First-principles data

MACE-MPA-0 (machine-learned potential) run on Ag2GeS3 (P21/c), (010) surface, 9.7 Å film finished: surface energy = 0.18 J/m2